RbPdGa₄Ge₂ [P4/mmm, #123] by r²SCAN+rVV10 => density 6.36 g/cm³, energy above competing phases 52 meV/atom, cohesive energy 3.42 eV/atom, states at Fermi level 0.34 per eV per atom
BaMgO₂ [P3₁21, #152] by r²SCAN+rVV10 => formation energy -2.88 eV/atom